First-principles data

At the HSE06 hybrid DFT level, CsKO8BrCl (R3m) shows a bulk modulus B of 13 GPa.